First-principles data

crystal; functional; elastic stiffness C11 [GPa]; elastic stiffness C12 [GPa]; elastic stiffness C44 [GPa]
half-Heusler ZrRhBi; r²SCAN; 213; 94.7; 55.5